yavapaiite-type BaZrP2O8, N-for-O substitution (site 3 of 3), 1 of 24 replaced | DFT-HSE06 | theoretical largest Eg near the Fermi energy: 2.788 eV | theoretical E_LUMO − E_HOMO: 2.647 eV | net spin magnetisation per cell: 1 μ_B | maximum site-projected spin moment: 0.571 μ_B
(100)-oriented CaPdBi surface in Pnma, orthorhombic, 14.8 Å thick | r²SCAN+SOC (remark: doubtful: it includes the strain energy of another functional's geometry) | surface formation energy: 0.84 J m⁻²
Cs2ThI6 in Fm-3m, cubic | DFT-PBEsol | Voigt–Reuss–Hill shear modulus: 5.04 GPa | Hill-averaged Young's modulus: 12.99 GPa | elastic tensor component C11: 15.15 GPa | elastic tensor component C12: 7.68 GPa | elastic tensor component C44: 6.17 GPa
Sn4Ge3 in P1, triclinic | DFT-r2SCAN | density of electronic states g(E) within roughly 0.4 eV on either side of the Fermi level: 0.082 states/eV per atom
MgS in Cmc21, orthorhombic | DFT-PBEsol | hole eff. mass (directional harmonic avg.): 0.678 m_e | Voigt–Reuss–Hill shear modulus: 17.84 GPa | Hill-averaged Young's modulus: 48.57 GPa | Poisson's ratio νH in the Hill approximation: 0.361 | longitudinal acoustic velocity (polycrystalline average): 6.284 km/s | vt (polycrystal): 2.930 km/s
(11-20)-oriented TaW4Mo surface in P-3m1, trigonal, 11.2 Å thick | PET-OMAD-S (machine-learned potential) | surface formation energy: 3.32 J m⁻²
CuNO3 in R-3c, rhombohedral, P-for-N substitution, 1 of 8 replaced | PBEsol+D3(BJ) (remark: doubtful: it includes the strain energy of another functional's geometry) | ΔE_sub: -4.17 eV
BaCu2Al in P63/mmc, (10-10) surface, 11.1 Å film | DFT-PBEsol (remark: doubtful) | density of electronic states g(E) within roughly 0.2 eV on either side of the Fermi level: 0.512 states/eV per atom